DFT results

1. Cu3P2O8 (space group P-1, #2): PBEsol+SOC (remark: not the ground state) magnetization M 0.14 μB per atom
2. Ba3V2O7 (space group I4/mmm), spins alternating (110) planes: r2SCAN meta-GGA magnetization M 0.00 μB per atom